DFT results

tetragonal Y₂CoPtC (P4/mmm), Cu_Co, substitution level 1/6 by GGA-PBEsol -> electronic density of states near the Fermi level (within about 0.4 eV) 0.490 states/eV per atom